| Crystal | Space group | System | Theory | Remark | Result |
|---|---|---|---|---|---|
| C2Nb2Zr | - | thin (100)-oriented layer, about 10 Å thick, orientation given in the ordered crystal's axes, with silicon in place of the outermost carbon | HISS | - | workfunction 4.60 eV |
| AsRuSb | #14 | (010) facet, slab thickness = 12.8 Å | r²SCAN | - | surface formation energy 1.26 J/m^2 |
| Al3Ru2 | #139 | (110) facet, slab thickness = 8.7 Å | GGA-PBEsol | - | workfunction 4.67 eV |
| Cd2Se3Zn | #44 | - | GGA-PBEsol | - | average volume per atom 26.0 Å³/atom |
| AlCuFe | #129 | - | PET-OMat-S (machine-learned potential) | - | bulk elastic modulus 127 GPa |
| AuSi2SrZn | #119 | (100) facet, slab thickness = 4.3 Å | N12 | doubtful: it includes the strain energy of another functional's geometry | surface formation energy 1.00 J/m^2 |
| Ca2Cu2Mg | #164 | - | HSE06 | - | density of electronic states g(E) within roughly 0.4 eV on either side of the Fermi level 0.571 states/eV per atom |
| InGaAsP | P1 | - | r²SCAN | - | calculated energy gap 1.02 eV |
| Al4Mo11Nb | #121 | neutral v_{Mo} (site 3 of 3), 32-atom supercell | r²SCAN | - | avg. 1NN radial relaxation around the defect (+ outward, − inward) -0.003 Å; largest displacement of a host atom 0.080 Å |
| AuBa2ClO2 | #166 | neutral v_{Ba}, 42-atom supercell | HSE06 | - | calculated width of the largest electronic gap close to EF 2.874 eV; calculated energy of the lowest unoccupied state relative to the highest occupied state 0.135 eV; total magnetization of the cell 2 μB; maximum local spin moment 0.341 μB |
| BaMnP | P4/nmm | - | SevenNet-l3i5 (machine-learned potential) | doubtful: it relaxed to a cell whose proportions differ from the given one's by over 8% | softest optical mode frequency at q = 0 (negative if unstable) 57.72 cm-1 |
| Ca2LaO6Ta | #148 | Zr_{Ta}, on 1 of 7 sublattice sites | GGA-PBEsol | - | total magnetization of the cell 0.989 μB; maximum local spin moment 0.066 μB |
| Pd6ScTi | #123 | neutral Pd_{Ti}, 32-atom cell, μi = μi(pure element) | TM | doubtful: it includes the strain energy of another functional's geometry | ΔEf 2.91 eV |
| CaHf3N4 | #194 | - | GGA-PBEsol | - | C33 423.6 GPa; C44 143.8 GPa; Poisson's ratio from the Hill-averaged bulk and shear moduli 0.220 |
| Pb3S2Se | #8 | N_{Se} (site 2 of 2), on 1 of 6 sublattice sites | GGA-PBEsol | - | calculated energy of the lowest unoccupied state relative to the highest occupied state 0.000 eV |
| Rh3S8 | R-3 | Se substituting for S (4-fold site), 1 in 24 | LDA | - | density of electronic states g(E) within roughly 0.4 eV on either side of the Fermi level 0.339 states/eV per atom |
| rock-salt HfC | Fm-3m | Ag substituting for Hf, 1 in 16 | HSE06 | doubtful: it includes the strain energy of another functional's geometry | substitutional energy 8.11 eV |
| CuCd2InS4 | I-42m | (100) surface, 14.1 Å film | HSE06 | - | EA 3.88 eV |
| NbO4Ti | #109 | - | r²SCAN | - | calculated energy gap 0.00 eV |
| FeCo4Ni7 | P-1 | (001) surface, 6.0 Å film | r2SCAN+rVV10 | - | total magnetic moment per atom 1.30 μB per atom |
| I6VZr | #162 | neutral Va_{I}, 24-atom supercell | rVV10 | not the ground state | total magnetization of the cell 8 μB; maximum local spin moment 2.523 μB |
| Ca2MnTaO6 | P21/m | - | r²SCAN | - | mean nearest-neighbour (NN) distance of manganese for a coordination number of 6 2.053 Å |
| AlAuSSe | #8 | - | LDA | doubtful | electron effective mass m* 0.29 m_0 |
| Ti3CN2 | P4/nmm | (100) surface, 9.0 Å film | HSE06 | - | workfunction 3.24 eV |